| Compound | Space group | System | Method | Remark | Result |
|---|---|---|---|---|---|
| NaCl-type cadmium selenide | - | point defect Hf_Cd, sublattice concentration 1/16 | PBEsol | - | electronic DOS in a window of about ±0.4 eV centered on the Fermi energy 0.141 states/eV per atom |
| Ga₃Pt₄SnSr₂ | P4̄m2 | point defect Cd_Sn, sublattice concentration 1/4 | LDA | - | electronic DOS in a window of about ±0.4 eV centered on the Fermi energy 0.482 states/eV per atom |
| AgAl₃Ge₂Sc₃ | P31m | neutral point defect V_Al, supercell size: 27 atoms | r2SCAN+SOC | - | electronic DOS in a window of about ±0.4 eV centered on the Fermi energy 0.463 states/eV per atom |
| Lu₅OSn₃ | Fmmm | neutral point defect V_Lu (site 1 of 3), supercell size: 36 atoms | HSE03 | - | electronic DOS in a window of about ±0.4 eV centered on the Fermi energy 0.379 states/eV per atom |
| Ni5Ge3 | P63/mcm | - | HSE06 | - | electronic DOS in a window of about ±0.4 eV centered on the Fermi energy 0.264 states/eV per atom |
| Ag₃IrSc₄ | R3̄m | - | HSE06 | - | electronic DOS in a window of about ±0.4 eV centered on the Fermi energy 0.516 states/eV per atom |
| Ni₇W | P6̄m2 | point defect Co_Ni (site 3 of 3), sublattice concentration 1/21 | r²SCAN | - | electronic DOS in a window of about ±0.4 eV centered on the Fermi energy 1.283 states/eV per atom |
| GeMn₄SiV₂ | P4/mmm | - | vdW-DF-cx | - | electronic DOS in a window of about ±0.4 eV centered on the Fermi energy 0.808 states/eV per atom; near-EF spin polarization -15.49 %; maximum site-projected spin moment 0.267 μ_B |
| Ga₃LaZn | I4mm | neutral point defect Znᵢ, supercell size: 25 atoms | r²SCAN | - | electronic DOS in a window of about ±0.4 eV centered on the Fermi energy 0.290 states/eV per atom |
| Ba3NbFe2O9 | P-3m1 | - | r²SCAN | - | electronic DOS in a window of about ±0.4 eV centered on the Fermi energy 0.145 states/eV per atom; near-EF spin polarization 46.76 %; maximum site-projected spin moment 3.758 μ_B |
| Sb₃Se₂ | R3̄m | neutral point defect V_Sb (3-fold site), supercell size: 35 atoms | r2SCAN+D3(BJ) | - | electronic DOS in a window of about ±0.4 eV centered on the Fermi energy 0.403 states/eV per atom |
| PdSi₂Zr₂ | Immm | neutral point defect V_Si, supercell size: 35 atoms | HSEsol | - | electronic DOS in a window of about ±0.4 eV centered on the Fermi energy 0.478 states/eV per atom |
| GeMg₂PtSr | I4mm | - | PBEsol | - | electronic DOS in a window of about ±0.4 eV centered on the Fermi energy 0.469 states/eV per atom |
| Cu₅GePd₆ | Immm | neutral point defect Pd_Cu (next to 6 Cu and 8 Pd), supercell size: 24 atoms | optPBE-vdW | - | electronic DOS in a window of about ±0.4 eV centered on the Fermi energy 0.338 states/eV per atom |
| In₃Ni₂ | P3̄m1 | point defect Au_Ni, sublattice concentration 1/12 | PBEsol | - | electronic DOS in a window of about ±0.4 eV centered on the Fermi energy 0.329 states/eV per atom |
| Mo2RhPt | P4/mmm | - | r2SCAN-L | - | electronic DOS in a window of about ±0.4 eV centered on the Fermi energy 0.755 states/eV per atom |
| RhY₆Zn | C2/m | neutral point defect V_Zn, supercell size: 32 atoms | LDA | - | electronic DOS in a window of about ±0.4 eV centered on the Fermi energy 1.309 states/eV per atom |
| MnTiW₂ | P4/nmm | point defect Mo_Mn, 12.5% Mo doping | vdW-DF2 | - | electronic DOS in a window of about ±0.4 eV centered on the Fermi energy 0.688 states/eV per atom |
| CoIr₄Si₃Y₂ | P4̄m2 | - | PBEsol | - | electronic DOS in a window of about ±0.4 eV centered on the Fermi energy 0.596 states/eV per atom; near-EF spin polarization -8.09 %; maximum site-projected spin moment 0.954 μ_B |
| Ni₅Pt₆Si | C2/m | point defect Ag_Ni (site 3 of 3), sublattice concentration 1/15 | PBEsol | doubtful | electronic DOS in a window of about ±0.4 eV centered on the Fermi energy 1.275 states/eV per atom; total magnetic moment per cell 10.91 μ_B |
| GaMg₂Ti | P4/mmm | - | MS-PBEl | - | electronic DOS in a window of about ±0.4 eV centered on the Fermi energy 0.544 states/eV per atom |
| C₅MoTi₄ | R3̄m | point defect Zr_Ti (site 1 of 2), 25% Zr doping | PBEsol | - | electronic DOS in a window of about ±0.4 eV centered on the Fermi energy 0.282 states/eV per atom |
| Au₂La₃Ni₂ | P1̄ | - | HSE06 | - | electronic DOS in a window of about ±0.4 eV centered on the Fermi energy 0.576 states/eV per atom |
| Pt₇Si₂Zn | I4/mmm | point defect Ni_Pt (11-fold site), sublattice concentration 1/21 | r²SCAN | - | electronic DOS in a window of about ±0.4 eV centered on the Fermi energy 0.408 states/eV per atom |